Simulation summary

DFT-r2SCAN predicts that CrMnRuGe (I-4m2, tetragonal) has an electrons per atom (filled shells, Ge 4s) of 1.4, a band centre from the Fermi level (filled shells, Ge 4s) of -9.71 eV, an electrons per atom (filled shells, Ge 4p) of 3.1 and a band centre from the Fermi level (filled shells, Ge 4p) of -4.10 eV. DFT-r2SCAN gives Ba4MgSbO8 (Cmmm, orthorhombic) an electrons per atom (filled shells, Ba 5p) of 5.9, a band centre from the Fermi level (filled shells, Ba 5p) of -10.59 eV, an electrons per atom (filled shells, Sb 5s) of 0.7, a band centre from the Fermi level (filled shells, Sb 5s) of -7.42 eV, an electrons per atom (filled shells, Sb 5p) of 1.1 and a band centre from the Fermi level (filled shells, Sb 5p) of -4.10 eV. DFT-r2SCAN gives LaCeCd2As2O2 (P4mm, tetragonal) an electrons per atom (filled shells, As 4p) of 4.3, a band centre from the valence band top (filled shells, As 4p) of -2.95 eV, an electrons per atom (filled shells, O 2p) of 4.7 and a band centre from the valence band top (filled shells, O 2p) of -4.52 eV. r²SCAN+U gives MnOF2 (P21/c) an electrons per atom (filled shells, Mn 3d) of 5.0, a band centre from the valence band top (filled shells, Mn 3d) of -2.28 eV, an electrons per atom (filled shells, O 2p) of 3.9, a band centre from the valence band top (filled shells, O 2p) of -5.80 eV, an electrons per atom (filled shells, F 2p) of 5.7 and a band centre from the valence band top (filled shells, F 2p) of -4.06 eV. DFT-r2SCAN gives Ca2NbO4 (Pbam, orthorhombic) an electrons per atom (filled shells, Nb 4d) of 2.9, a band centre from the valence band top (filled shells, Nb 4d) of -4.73 eV, an electrons per atom (filled shells, O 2p) of 5.1 and a band centre from the valence band top (filled shells, O 2p) of -5.04 eV. DFT-r2SCAN predicts that Li3Ce2USe6 (C2/m, monoclinic) has an electrons per atom (filled shells, Se 4p) of 4.7 and a band centre from the valence band top (filled shells, Se 4p) of -3.19 eV. DFT-r2SCAN predicts that CeAuSn (P63/mmc) has an electrons per atom (filled shells, Sn 5s) of 1.4, a band centre from the Fermi level (filled shells, Sn 5s) of -7.80 eV, an electrons per atom (filled shells, Sn 5p) of 3.1 and a band centre from the Fermi level (filled shells, Sn 5p) of -2.48 eV. DFT-r2SCAN predicts that kagome CoSn has an electrons per atom (filled shells, Co 3d) of 8.0, a band centre from the Fermi level (filled shells, Co 3d) of -2.16 eV, an electrons per atom (filled shells, Sn 5s) of 1.5, a band centre from the Fermi level (filled shells, Sn 5s) of -8.11 eV, an electrons per atom (filled shells, Sn 5p) of 2.8 and a band centre from the Fermi level (filled shells, Sn 5p) of -3.92 eV.